Simulation summary

Task: estimate the r²SCAN + SOC result for holes in Ag2In2SiS6 [Cc].
Answer: thermopower at 600 K for a doping level of 1e+18 cm⁻³ 671 μV/K, thermopower at 600 K for a doping level of 1e+19 cm⁻³ 474 μV/K, thermopower at 600 K for a doping level of 1e+20 cm⁻³ 284 μV/K and thermopower at 600 K for a doping level of 1e+21 cm⁻³ 132 μV/K

Task: estimate the r²SCAN + SOC result for n-type carriers in huntite-type HoAl<sub>3</sub>(BO<sub>3</sub>)<sub>4</sub>.
Answer: thermopower at 600 K for a doping level of 1e+18 cm⁻³ -761 μV/K, thermopower at 600 K for a doping level of 1e+19 cm⁻³ -562 μV/K, thermopower at 600 K for a doping level of 1e+20 cm⁻³ -364 μV/K and thermopower at 600 K for a doping level of 1e+21 cm⁻³ -165 μV/K

Task: estimate the r²SCAN + SOC result for holes in Ba<sub>2</sub>Ge<sub>5</sub>Si<sub>3</sub>O<sub>18</sub> [P-6, #174].
Answer: thermopower at 600 K for a doping level of 1e+18 cm⁻³ 757 μV/K, thermopower at 600 K for a doping level of 1e+19 cm⁻³ 559 μV/K, thermopower at 600 K for a doping level of 1e+20 cm⁻³ 360 μV/K and thermopower at 600 K for a doping level of 1e+21 cm⁻³ 162 μV/K

Task: estimate the r²SCAN + SOC result for holes in BaTa2O3(PO4)2 [R-3m].
Answer: thermopower at 600 K for a doping level of 1e+18 cm⁻³ 793 μV/K, thermopower at 600 K for a doping level of 1e+19 cm⁻³ 594 μV/K, thermopower at 600 K for a doping level of 1e+20 cm⁻³ 396 μV/K and thermopower at 600 K for a doping level of 1e+21 cm⁻³ 196 μV/K

Q: What does HSE06 + SOC give for holes in TaSbO<sub>4</sub> [Pnna, #52]?
A: The thermopower at 600 K for a doping level of 1e+18 cm⁻³ is 760 μV/K, the thermopower at 600 K for a doping level of 1e+19 cm⁻³ is 562 μV/K, the thermopower at 600 K for a doping level of 1e+20 cm⁻³ is 363 μV/K and the thermopower at 600 K for a doping level of 1e+21 cm⁻³ is 164 μV/K.

Task: estimate the HSE06 + SOC result for holes in lithium gold oxide Li<sub>3</sub>AuO<sub>3</sub> [P4<sub>2</sub>/mnm, #136].
Answer: thermopower at 600 K for a doping level of 1e+18 cm⁻³ 719 μV/K, thermopower at 600 K for a doping level of 1e+19 cm⁻³ 521 μV/K, thermopower at 600 K for a doping level of 1e+20 cm⁻³ 324 μV/K and thermopower at 600 K for a doping level of 1e+21 cm⁻³ 135 μV/K

Task: estimate the HSE06 + SOC result for holes in K<sub>3</sub>CaHP<sub>2</sub>O<sub>8</sub> [C2/m, #12].
Answer: thermopower at 600 K for a doping level of 1e+18 cm⁻³ 781 μV/K, thermopower at 600 K for a doping level of 1e+19 cm⁻³ 582 μV/K, thermopower at 600 K for a doping level of 1e+20 cm⁻³ 386 μV/K and thermopower at 600 K for a doping level of 1e+21 cm⁻³ 201 μV/K

Q: What does r²SCAN + SOC give for electrons in AgAuIn2O4 [P-6m2] (remark: The undoped crystal's own electrons and holes change the coefficient by 10 μV/K or more up to 10²⁰ per cm³ at 300 K, up to 10²⁰ at 600 K and up to 10²⁰ at 900 K, and the second set's often at heavier doping and lower temperature too. Those values, of which some even have their sign reversed, hang on the overlap, and on giving electrons and holes the same relaxation time. r2SCAN can close a real gap. HSE06 gives these bands a gap of 0.59 eV)?
A: The thermopower at 600 K for a doping level of 1e+18 cm⁻³ is 35 μV/K, the thermopower at 600 K for a doping level of 1e+19 cm⁻³ is 30 μV/K and the thermopower at 600 K for a doping level of 1e+20 cm⁻³ is -18 μV/K.

Q: What does r²SCAN + SOC give for holes in MgBeSn2P4 [I-4]?
A: The thermopower at 600 K for a doping level of 1e+18 cm⁻³ is 636 μV/K, the thermopower at 600 K for a doping level of 1e+19 cm⁻³ is 438 μV/K, the thermopower at 600 K for a doping level of 1e+20 cm⁻³ is 251 μV/K and the thermopower at 600 K for a doping level of 1e+21 cm⁻³ is 99 μV/K.

Q: What does r²SCAN + SOC give for holes in C<sub>2</sub>H<sub>6</sub>KN<sub>4</sub>O<sub>4</sub>P [Fdd2, #43] (remark: The holes are so heavy that they may hop rather than move in bands, which the calculation assumes)?
A: The thermopower at 600 K for a doping level of 1e+18 cm⁻³ is 809 μV/K, the thermopower at 600 K for a doping level of 1e+19 cm⁻³ is 611 μV/K, the thermopower at 600 K for a doping level of 1e+20 cm⁻³ is 412 μV/K and the thermopower at 600 K for a doping level of 1e+21 cm⁻³ is 209 μV/K.

Task: estimate the r²SCAN + SOC result for holes in gallium sulfide GaS<sub>2</sub> [P-1, #2] (remark: The undoped crystal's own electrons and holes change the coefficient by 10 μV/K or more up to 10¹⁸ per cm³ at 900 K, and the second set's often at heavier doping and lower temperature too. Those values hang on the gap, and on giving electrons and holes the same relaxation time. r2SCAN usually makes a gap too narrow. HSE06 gives these bands a gap of 2.16 eV).
Answer: thermopower at 600 K for a doping level of 1e+18 cm⁻³ 771 μV/K, thermopower at 600 K for a doping level of 1e+19 cm⁻³ 573 μV/K, thermopower at 600 K for a doping level of 1e+20 cm⁻³ 375 μV/K and thermopower at 600 K for a doping level of 1e+21 cm⁻³ 178 μV/K

Q: What does HSE06 + SOC give for holes in C<sub>8</sub>H<sub>8</sub>CaO<sub>8</sub> [P-1, #2] (remark: The holes are so heavy that they may hop rather than move in bands, which the calculation assumes)?
A: The thermopower at 600 K for a doping level of 1e+18 cm⁻³ is 750 μV/K, the thermopower at 600 K for a doping level of 1e+19 cm⁻³ is 551 μV/K, the thermopower at 600 K for a doping level of 1e+20 cm⁻³ is 352 μV/K and the thermopower at 600 K for a doping level of 1e+21 cm⁻³ is 145 μV/K.

Task: estimate the r²SCAN + SOC result for holes in Cs<sub>2</sub>Hg<sub>3</sub>Ge<sub>2</sub>S<sub>8</sub> [P-1, #2].
Answer: thermopower at 600 K for a doping level of 1e+18 cm⁻³ 719 μV/K, thermopower at 600 K for a doping level of 1e+19 cm⁻³ 520 μV/K, thermopower at 600 K for a doping level of 1e+20 cm⁻³ 324 μV/K and thermopower at 600 K for a doping level of 1e+21 cm⁻³ 138 μV/K

Q: What does HSE06 + SOC give for holes in NaAlP<sub>2</sub>S<sub>6</sub> [Fdd2, #43]?
A: The thermopower at 600 K for a doping level of 1e+18 cm⁻³ is 781 μV/K, the thermopower at 600 K for a doping level of 1e+19 cm⁻³ is 583 μV/K, the thermopower at 600 K for a doping level of 1e+20 cm⁻³ is 384 μV/K and the thermopower at 600 K for a doping level of 1e+21 cm⁻³ is 178 μV/K.

Q: What does r²SCAN + SOC give for n-type carriers in HfGeO<sub>4</sub> [I4<sub>1</sub>/a, #88]?
A: The thermopower at 600 K for a doping level of 1e+18 cm⁻³ is -706 μV/K, the thermopower at 600 K for a doping level of 1e+19 cm⁻³ is -507 μV/K, the thermopower at 600 K for a doping level of 1e+20 cm⁻³ is -311 μV/K and the thermopower at 600 K for a doping level of 1e+21 cm⁻³ is -133 μV/K.

Task: estimate the HSE06 + SOC result for holes in silver mercury indium telluride AgHg<sub>2</sub>InTe<sub>4</sub> [I-42m, #121].
Answer: thermopower at 600 K for a doping level of 1e+18 cm⁻³ 75 μV/K, thermopower at 600 K for a doping level of 1e+19 cm⁻³ 322 μV/K, thermopower at 600 K for a doping level of 1e+20 cm⁻³ 157 μV/K and thermopower at 600 K for a doping level of 1e+21 cm⁻³ 54 μV/K